Simulation summary

MgZn3O4 (space group Pmm2) by revPBE -> conduction-band effective mass 0.23 m₀